Calculated properties

Li8N2Po in I4_1md, #109
functional: HSE06
calculated band gap: 2.8 eV